{"compound": "Li6Br2I3Cl", "space_group": "P1, #1", "method": "GGA-PBEsol", "mean electronic relative permittivity": 3.084, "long-wavelength refractive index (mean over directions)": 1.756}
{"compound": "yttrium rhodium platinum boride (YRh2PtB)", "space_group": "P4/mmm, #123", "system": "in the LaRh2PtB lattice", "method": "GGA-PBEsol", "remark": "doubtful", "resistivity from phonons at 300 K (in the basal plane) [μΩ cm]": 13.44, "resistivity from phonons at 300 K (along c) [μΩ cm]": 32.42, "electron-phonon coupling constant λ": 0.052, "electrons' mean free path at 300 K [nm]": 100.4}
{"compound": "Pb2TeSe4S2", "space_group": "C2, #5", "method": "rVV10", "volume [Å³/atom]": 27.7}
{"compound": "Ta2CuRuNi2Ga2", "space_group": "C222, #21", "method": "PET-OMat-S (machine-learned potential)", "bulk modulus [GPa]": 188}